DFT results

DFT-r2SCAN run on Ba₂La₆Te₃S₅ [Imm2, no. 44] (remark: doubtful: it includes the strain energy of another functional's geometry) finished: enthalpy of mixing ΔH_mix from the Cmmm end members BaLa₃Te₄ and BaLa₃S₄ = 111.7 meV per atom